Computed values

Calculations on Ag3Rh [Pm-3m] with DFT-PBE yield a heat of formation of 0.22 eV atom⁻¹.

Calculations on tetragonal HgZn2SeTe2 [I-4m2] with DFT-PBEsol yield a unit-cell parameter a of 4.296 angstrom, a cell parameter along the c axis of 18.24 angstrom, a ρ of 6.567 g/cm³ and a mean nearest-neighbor separation of 2.590 angstrom.

Calculations on 2H-ScCuO2 with PET-OMAD-S (machine-learned potential) (remark: without LO-TO splitting) yield a highest Γ-point phonon frequency of 738 1/cm.

With MACE-MPA-0 (machine-learned potential), we obtain for tetragonal NbCo2Al [P4/mmm] a lowest ω_opt(Γ) (< 0 if imaginary) of 129.0 1/cm.